Simulation summary

r²SCAN+U shifted to the HSE06 gap gives HoMnTeO₆ in C2/c, #15 (remark: 4f levels left out) a direct-transition absorption onset at α = 1 × 10⁴ cm⁻¹ of 3.20 eV, a theoretical absorption onset relative to the band gap of 0.02 eV, a direct-transition absorption onset at α = 10 × 10⁴ cm⁻¹ of 4.63 eV, an α at 589 nm (direct transitions only) of 0.00 per μm and an ideal PCE at 0.5 μm absorber thickness (direct transitions only) of 1.0 %.

DFT-r2SCAN predicts that LaAg₂F₆ in C2/m, #12 (remark: elastically unstable) has a 44 component of the elastic stiffness tensor in Voigt notation of 12.7 GPa, a 55 component of the elastic stiffness tensor in Voigt notation of 15.5 GPa, a 66 component of the elastic stiffness tensor in Voigt notation of -1.7 GPa, a 15 component of the elastic stiffness tensor in Voigt notation of 3.3 GPa, a 25 component of the elastic stiffness tensor in Voigt notation of 7.9 GPa and a 35 component of the elastic stiffness tensor in Voigt notation of 7.6 GPa.

r²SCAN+rVV10 predicts that RbLaMgSe₃ in Cmcm, #63 has a Bader partial charge averaged over Rb sites of 0.82 e, a Bader partial charge averaged over La sites of 1.85 e, a Bader partial charge averaged over Mg sites of 1.63 e and a Bader partial charge averaged over Se sites of -1.43 e.

DFT-r2SCAN predicts that Ti₂Fe₂₁B₆ in Fm3̄m, #225 has a density of states at the Fermi energy of 0.63 per eV per atom.

DFT-r2SCAN gives Ca₄Au₃Bi in I4/mmm, #139 an atomic volume of 25 Å³ per atom.

r²SCAN+rVV10 gives Li2TlBiBr6 in R-3 a B/G of 2.05, a longitudinal sound velocity of 2.39 km/s, a transverse sound velocity of 1.30 km/s, an average sound velocity of 1.45 km/s, a θ_Debye of 135 K and a theoretical minimum κ_L of 0.27 W/(m·K).

DFT-r2SCAN predicts that KTcF8 in P4/nmm has an electron effective mass along the c axis of 3.3 m₀.

r²SCAN shifted to the HSE06 gap predicts that GdWO₄Cl in C2/m, #12 has a n(0) of 1.89, an optical dielectric constant of 3.57, an index of refraction n for 589 nm light of 1.92, a Δn (long-wavelength limit) of 0.096, a birefringence (λ = 589 nm) of 0.104 and a ν_d of 37.

r²SCAN+rVV10 predicts that SmBi₃S₆ in P2₁/m, #11 has a VB1–VB2 splitting of 0.08 eV.

DFT-r2SCAN predicts that Ta3RuB7 in Cmcm has a mean interband ε″ (800–2500 nm) of 57.

DFT-r2SCAN gives Mn₃Pd₃Pt₂ in Cmmm, #65 a Bader partial charge averaged over Mn sites of 0.95 e, a Bader partial charge averaged over Pd sites of -0.36 e and a Bader partial charge averaged over Pt sites of -0.88 e.

r²SCAN+rVV10 gives CaY6Te8 in Fm-3m an ε′(633 nm) of 3.0 and an imaginary permittivity ε″ at 633 nm of 1.5.